We ran DFT-r2SCAN on LaRhIrSnP in P4/nmm and found that its ΔHf is -0.97 eV atom⁻¹.

When Mg2Sc3TiS8 in R-3m is calculated with r²SCAN shifted to the HSE06 gap, the computed offset of the absorption onset above the band gap is 0.37 eV, the direct absorption onset at α = 10 μm⁻¹ is 2.14 eV, the optical absorption coefficient for vertical transitions at a wavelength of 589 nm is 3.3 per μm and the ideal PCE at 0.5 μm absorber thickness (direct transitions only) is 12.9 %.

We ran r²SCAN+U+rVV10 on Cs3KMn2Br9 in P-3m1 and found that its ρλ product along the least favorable axis is 573 ×10⁻¹⁶ Ω m² and its charge-current spin polarization Pj is 100 %.

We ran DFT-r2SCAN on Sc2ZrCo in Pnma and found that its ΔHf is -0.13 eV atom⁻¹.

We ran DFT-r2SCAN on Sc4SnC2As in P-6m2 and found that its Vzz at the Sn nucleus is -38.8 ×10²¹ V/m², its η of the EFG at Sn is 0.00, its Vzz at the C nucleus is 0.33 ×10²¹ V/m², its η of the EFG at C is 0.00, its Vzz at the As nucleus is -19.1 ×10²¹ V/m² and its η of the EFG at As is 0.00.

We ran r²SCAN+rVV10 on C12H12CdN4O5S in P-1 and found that its Vzz at the Cd nucleus is -5.12 ×10²¹ V/m², its η of the EFG at Cd is 0.59, its Vzz at the S nucleus is 15.5 ×10²¹ V/m², its η of the EFG at S is 0.47, its abs(CQ) for S is 26.0 MHz and its highest nuclear quadrupole resonance frequency of sulfur is 13.5 MHz.

When Mn4ZnInC2 in P-6m2 is calculated with DFT-r2SCAN, the shear modulus is 94.9 GPa, the elastic modulus is 232 GPa, the ν is 0.22, the density is 7.21 g/cm3, the bulk modulus (K) is 140 GPa and the universal anisotropy factor AU is 0.02.

We ran r²SCAN+rVV10 on C18H54B2P2Si4 in P-1 and found that its bulk elastic modulus is 9 GPa.

When Pu2AsI2 in P-3m1 is calculated with r²SCAN+rVV10, the minimum Pu–As interatomic distance is 2.93 angstrom and the minimum Pu–I interatomic distance is 3.19 angstrom.

When BaAu3In in Cmcm is calculated with DFT-r2SCAN, the per-atom electron population of the occupied In(5p) states is 1.9 and the centroid of the occupied In 5p PDOS (EF = 0) is -3.59 eV.

We ran DFT-r2SCAN on ZrRhCuAl in F-43m and found that its computed bandgap is 0.00 eV.

When Ni2PtZn2 in C2/m is calculated with DFT-r2SCAN, the ΔHf is -0.27 eV atom⁻¹.

When ScCo6Ge4Si2 in P6/mmm is calculated with DFT-r2SCAN, the mean imaginary dielectric constant ε₂ due to interband transitions at wavelengths of 800 to 2500 nm is 33.

When KAgZrTe3 in P21/m is calculated with r²SCAN + spin-orbit coupling, the VB spin splitting is 0.00 meV, the linear spin-splitting coefficient for holes is 0.00 eV Å, the conduction band spin-splitting energy is 0.00 meV and the SOC-induced spin-splitting parameter α (conduction band) is 0.00 eV Å.

When AuCu3-type YTl3 is calculated with DFT-r2SCAN (remark: metallic, and in good metals electrons carry most of the heat), the Pugh's ductility index (B/G) is 3.18, the speed of sound (longitudinal) is 2.65 km s⁻¹, the shear wave velocity is 1.25 km s⁻¹, the average elastic wave velocity vm is 1.40 km s⁻¹, the Debye temperature is 140 K and the minimum lattice contribution to the thermal conductivity is 0.32 W/mK.

We ran r²SCAN+rVV10 on SnN2I2 in C2/m and found that its ΔHf is -0.32 eV atom⁻¹.

When V2Rh3Pd in Cmmm is calculated with DFT-r2SCAN, the per-atom electron population of the occupied V(3d) states is 3.7, the centroid of the occupied V 3d PDOS (EF = 0) is -2.26 eV, the per-atom electron population of the occupied Rh(4d) states is 8.3, the centroid of the occupied Rh 4d PDOS (EF = 0) is -3.07 eV, the per-atom electron population of the occupied Pd(4d) states is 9.1 and the centroid of the occupied Pd 4d PDOS (EF = 0) is -3.85 eV.

When MgAg2Sb in P4/mmm is calculated with DFT-r2SCAN, the per-atom electron population of the occupied Ag(4d) states is 9.9, the centroid of the occupied Ag 4d PDOS (EF = 0) is -5.27 eV, the per-atom electron population of the occupied Sb(5s) states is 1.8, the centroid of the occupied Sb 5s PDOS (EF = 0) is -9.70 eV, the per-atom electron population of the occupied Sb(5p) states is 4.3 and the centroid of the occupied Sb 5p PDOS (EF = 0) is -3.42 eV.

When RbBeSnBr5 in C2/c is calculated with r²SCAN+rVV10, the centroid of the occupied Br 4p PDOS (E_VBM = 0) is -2.53 eV.

When vacancy-ordered double perovskite Cs2SnBr6 is calculated with r²SCAN+rVV10, the m*_DOS (electrons) is 0.37 mₑ, the effective density of states in the conduction band at 300 K is 5.7e+18 cm⁻³, the energy difference between the first and second conduction bands is 4.02 eV, the effective hole mass is 1.7 mₑ, the mh* (DOS) is 6.3 mₑ and the valence-band effective DOS at 300 K is 4e+20 cm⁻³.

We ran DFT-r2SCAN on BaHo2O4 in Pnma and found that its bulk elastic modulus is 130 GPa.

When La3GeTe2 in Immm is calculated with r²SCAN+rVV10, the centroid of the occupied Ge 4p PDOS (EF = 0) is -1.44 eV, the per-atom electron population of the occupied Te(5s) states is 1.6, the centroid of the occupied Te 5s PDOS (EF = 0) is -11.97 eV, the per-atom electron population of the occupied Te(5p) states is 4.4 and the centroid of the occupied Te 5p PDOS (EF = 0) is -3.71 eV.

When Ag4Se2F in Cmcm is calculated with DFT-r2SCAN, the reflectance at 450 nm is 26 %, the reflectance at 550 nm is 21 %, the reflectance at 633 nm is 22 % and the reflectance at 650 nm is 26 %.

We ran DFT-r2SCAN on Sc4NiPt3 in Pmmm and found that its per-atom electron population of the occupied Sc(3d) states is 1.8, its centroid of the occupied Sc 3d PDOS (EF = 0) is -2.84 eV, its per-atom electron population of the occupied Ni(3d) states is 8.9, its centroid of the occupied Ni 3d PDOS (EF = 0) is -1.86 eV, its per-atom electron population of the occupied Pt(5d) states is 9.0 and its centroid of the occupied Pt 5d PDOS (EF = 0) is -3.92 eV.